Simulation summary

DFT-r2SCAN run on Zn₃Sr₃BaF₁₄ (space group P31m, trigonal) finished: alloy formation enthalpy from the P6̄2m parent compounds Sr₄Zn₃F₁₄ and Ba₄Zn₃F₁₄ = 13.93 meV per atom